Ni5Fe (space group P4/mmm), (101) surface, film thickness 11.9 Å by SOGGA -> density of states within about 0.2 eV of the Fermi energy 1.347 states/eV per atom, spin polarization near the Fermi level -74.43 %, largest local spin magnetic moment μ_spin 2.789 μ_B
PtSi4P4 (space group P1), As substituting for P (site 3 of 4), 6.25% As by SOGGA11 -> calculated largest Eg near the Fermi energy 0.224 eV, calculated gap between the highest occupied and lowest unoccupied levels 0.000 eV